Computed values

compound & symmetry & method & permittivity at 633 nm (ε1) & permittivity at 633 nm (ε2) \\
\hline
Sr$_{6}$P$_{3}$O$_{2}$ & I4/mmm, #139 & r2SCAN+rVV10 & 4.3 & 0.85 \\
intermetallic Mg$_{3}$Au$_{5}$ & Cmmm, #65 & r²SCAN & -22 & 15 \\
Nb$_{4}$BTe$_{5}$ & C2/m, #12 & r²SCAN & 8.1 & 13 \\
lanthanum gold arsenide (LaAu$_{2}$As$_{2}$) & Cmcm, #63 & r²SCAN & 2.3 & 20 \\
strontium calcium yttrium sulfide (Sr$_{2}$CaYS$_{4}$) & P2/m, #10 & r²SCAN & 1.8 & 0.49 \\
intermetallic HoHg$_{3}$ & P6$_{3}$/mmc, #194 & r²SCAN & -15 & 14 \\
intermetallic NiAu$_{6}$Zn & P4/mmm, #123 & r²SCAN & -13 & 12 \\
intermetallic Sc$_{13}$Ni$_{6}$In & R$\bar{3}$m, #166 & r²SCAN & -1.3 & 22 \\
strontium copper sulfide (SrCu$_{3}$S$_{3}$) & P6$_{3}$/m, #176 & r²SCAN & 3.1 & 0.75 \\
intermetallic SrNiRhGa$_{2}$ & I$\bar{4}$m2, #119 & r²SCAN & -6.9 & 17 \\
EuAs2O6 & P-31m & r²SCAN & 2.6 & 0.31 \\
gold rhodium telluride (AuRh$_{2}$Te$_{4}$) & C2/m, #12 & r²SCAN & 2.9 & 24 \\
zirconium rhodium silicide (Zr$_{2}$Rh$_{3}$Si$_{4}$) & Cmce, #64 & r²SCAN & 3.0 & 19 \\
strontium magnesium nickel germanide (Sr$_{2}$MgNi$_{4}$Ge$_{3}$) & P$\bar{4}$m2, #115 & r²SCAN & -6.6 & 12 \\
intermetallic Au$_{4}$Ga$_{2}$Sn$_{5}$ & C2/m, #12 & r²SCAN & -28 & 20 \\
hafnium titanium arsenide (HfTi$_{3}$As$_{2}$) & I4mm, #107 & r²SCAN & -1.9 & 18 \\
intermetallic Mg$_{2}$Rh$_{4}$InSn & P4/mmm, #123 & r²SCAN & 0.34 & 19 \\
scandium iron carbide (ScFe$_{3}$C) & Pm$\bar{3}$m, #221 & r²SCAN & 6.0 & 15 \\
Pd4CuAgAu2 & P4/mmm & r²SCAN & -8.1 & 17 \\
intermetallic SrMgIn$_{2}$ & Pnma, #62 & r²SCAN & -8.3 & 35 \\
intermetallic HfV$_{4}$In & F$\bar{4}$3m, #216 & r²SCAN & -2.5 & 26 \\
yttrium platinum gallium germanide (YPt$_{2}$GaGe) & P4/nmm, #129 & r²SCAN & -5.2 & 9.3 \\
barium palladium tin germanide (Ba$_{2}$Pd$_{4}$SnGe$_{3}$) & P$\bar{4}$m2, #115 & r²SCAN & -11 & 12 \\
BaSrNi2P2 & P-3m1 & r²SCAN & -1.0 & 9.3 \\